Simulation summary

Crystal	Space group	Case	Theory	Surface formation energy [J/m²]
monoclinic AlGa3As4	Cm, #8	(010)-oriented surface, 9.9 Å thick film	MACE-MPA-0 (machine-learned potential)	0.5